Calculated properties

isolated system of two neutral scandium atoms, unrestricted formalism, lowest electronic state obtained; scalar-relativistic r2SCAN; expectation value of the S² operator with the atoms 1.1 Å apart: 6.01; expectation value of the S² operator with the atoms 1.2 Å apart: 6.00; expectation value of the S² operator with the atoms 1.3 Å apart: 6.00; expectation value of the S² operator with the atoms 1.4 Å apart: 6.01; expectation value of the S² operator with the atoms 1.5 Å apart: 6.01; expectation value of the S² operator with the atoms 1.6 Å apart: 6.01
glassy InGaZnO4, Zn atom (bonded to 3 O; 2.84 Å from the defect) at interstitial H (charge +1; as a hydroxyl; nearest metals In at 2.6 Å, Ga at 2.7 Å, Zn at 2.7 Å, Zn at 2.8 Å and Ga at 3.0 Å); HSE06 on r2SCAN geometries (remark: such values missed their lab check; a learned potential made the glass); ⁶⁷Zn NMR quadrupolar coupling parameter C_Q: 56.3 MHz
Si, tin-vacancy complex (V_Si–Sn_Si), total spin moment of 1 μB in the -1 charge state and 0 μB in the -2 charge state; r2SCAN (remark: it has rearranged away from the named sites; one charge would lose its carrier to a band; such values missed their lab check); spectral width of the emission at T = 0 K (h⁺ capture, initial q = -2): 0.06 eV
α-quartz SiO2 [P3221], boron interstitial defect, charge +3, C2 symmetry, local vibrational mode: the highest of 4, in a phonon gap; r2SCAN (remark: its lab check passed, but had no case like this); ¹¹B→¹⁰B isotope shift of the harmonic frequency for the defect's B atom: 14.0 cm⁻¹
the reaction Ru(acac)* + O* → Ru* + CH3C(O)2CHC(CH3)O* on Ru(0001), acac: acetylacetonate; rev-vdW-DF2 (remark: the saddle is only one stage's, and another may be higher; DFT didn't follow the whole path); ruthenium-oxygen distance in the activated complex (bond being broken): 2.01 Å; length of the forming C-O bond in the transition state: 1.97 Å; magnitude of the TS imaginary frequency with the slab atoms held fixed: 295 cm⁻¹; Bader charge on the adsorbate in the transition state (net): -0.67 e; change in forward activation energy on including zero-point energy: -0.05 eV
gaseous FeH(CO)4⁺, singlet, cation of: tetracarbonylhydridoiron; ωB97M-V//ωB97X-D3(BJ); ΔE(singlet → triplet) excluding zero-point energy: 0.18 eV
lithium–iron neutral-atom pair in isolation, lowest-energy state found, with respect to the isolated atoms; scalar-relativistic CCSD(T) (remark: not checked against measurements); interatomic potential energy U(r) at r = 0.7 Å: 62.96 eV; interatomic potential energy U(r) at r = 0.8 Å: 37.46 eV; interatomic potential energy U(r) at r = 0.9 Å: 22.64 eV; interatomic potential energy U(r) at r = 1 Å: 14.24 eV; interatomic potential energy U(r) at r = 1.1 Å: 9.075 eV; interatomic potential energy U(r) at r = 1.2 Å: 5.959 eV
bare (111) face of Cu2O, surface O atom (bonded to H and 3 Cu; 0.1 Å below the adsorbate-free surface's top heavy atom) beside reacted HCl (split into Cl (on Cu) and H (on O)), adsorbate coverage of 0.81 per nm²; r2SCAN ΔSCF on r2SCAN+rVV10 geometries (remark: its lab check passed, but had no case like this; another termination may be more stable; the surface is metastable, as it has a lower form; includes a rearrangement of the slab; other products may be lower); O 1s binding energy (referenced to the vacuum level of the adsorbate-free surface, calibrated to one measured line): 537.93 eV; oxygen 1s core-electron binding energy shift (ΔCEBE) from the same level in the substrate: 2.20 eV; initial-state contribution to the substrate-referenced oxygen 1s binding-energy shift: 1.05 eV; screening component of the substrate-referenced oxygen 1s binding-energy shift: 1.15 eV
amorphous phase of In-Ga-Zn-O with 3:1:2 cation stoichiometry, O atom (bonded to 1 In and 3 Zn; 3.60 Å from the defect) at an O vacancy holding one H (charge -1; as H on metal; the missing O was bonded to 2 In and 1 Ga; nearest metals In at 2.0 Å, In at 2.3 Å, Ga at 2.4 Å, Ga at 3.0 Å and Zn at 3.5 Å); r2SCAN (remark: such values missed their lab check; a learned potential made the glass; metals trap two of the electrons, and in HSE06 such forms are almost never as stable as charge +1); C_Q(¹⁷O): 3.03 MHz; asymmetry parameter η of the electric field gradient tensor: 0.59
gaseous InMe(NCO)⁺, singlet, cation of: (isocyanato)(methyl)indium; ωB97X-D3(BJ); net atomic charge of indium in the Hirshfeld scheme: 1.06 e; methyl ligand Hirshfeld charge q(Me): 0.10 e; Hirshfeld charge on the isocyanato ligand: -0.16 e
LaMgSi2 [I41/amd], r2SCAN-optimized geometry; LAK + Boltzmann transport with a constant relaxation time (remark: the same calculation in r2SCAN missed its lab check on Hall coefficients for a constant mean free path; so anisotropic that a polycrystal's value can lie far from the mean); normal Hall coefficient at 295 K (low field along a, negative for n-type conduction): -3.13 ×10⁻¹⁰ m³/C; low-field ordinary Hall coeff. (295 K, B ∥ c, n-type negative): -4.28 ×10⁻¹⁰ m³/C; low-field ordinary Hall constant at 295 K, averaged over field directions (positive if hole-like): -3.52 ×10⁻¹⁰ m³/C
unsupported 8-cation-layer (011) slab cleaved from ferroelectric o-ZrO2 (Pca21), polar direction c, 38 Å² surface cell with 2 H⁺ attached to the negative face and 2 OH⁻ to the positive face; r2SCAN on r2SCAN+rVV10 geometries (remark: not checked against measurements; includes the effect of the field from its faces' net charge); slab energy in excess of the bulk crystal and free H2O at 0 K, divided by the total area of both surfaces: 0.977 J m⁻²; total energy referenced to the bulk monoclinic (P21/c) crystal and isolated H2O molecules at T = 0 K: 338.5 meV per cation
In3AlAs4 [P-43m], chromium on the aluminum site, chemically ordered alloy; r2SCAN+rVV10 with HSE06 band edges (remark: unreliable, as a larger cell changes the relaxation energy greatly; this method missed its lab check on levels); dFC (electron capture, initial charge state +1): 0.18 eV; mean phonon energy ħω for electron capture at q = +1: 21 meV
fragmentation of BH2N(C(CH3)(NCH(CH3)2))(CH(CH3)2) adsorbed on Co(0001) into the surface species BH2 and N,N'-diisopropylacetamidinate, iPr-amd: N,N'-diisopropylacetamidinate; rev-vdW-DF2 (remark: not checked against measurements); reaction energy with each species adsorbed separately: 0.72 eV
bare Mo(100) following fluorine adsorption, 1.3 × 10¹⁴ cm⁻² F added, 0.79 nm² supercell; r2SCAN+rVV10 (remark: a rebuilt layer, which a real surface needn't reach; r2SCAN+rVV10's magnetism here may be an artefact); back-bond scission count per cell: 2
corundum (Al2O3), silver on the aluminum site, 1×10²⁰ cm⁻³ defects in the -2 charge state, Ag displaced from the lattice site on relaxation, without phonon–carrier scattering; PBEsol (partly with r2SCAN force constants) + T-matrix and Boltzmann transport (remark: the same calculation in r2SCAN missed its lab check on dopants that give free carriers; the defect's scattering is probably a little low); average inverse phonon lifetime due to defects at 2 THz: 7.0 ns⁻¹; average inverse phonon lifetime due to defects at 3 THz: 67 ns⁻¹; average inverse phonon lifetime due to defects at 4 THz: 270 ns⁻¹; average inverse phonon lifetime due to defects at 6 THz: 110 ns⁻¹; average inverse phonon lifetime due to defects at 8 THz: 160 ns⁻¹; average inverse phonon lifetime due to defects at 12 THz: 220 ns⁻¹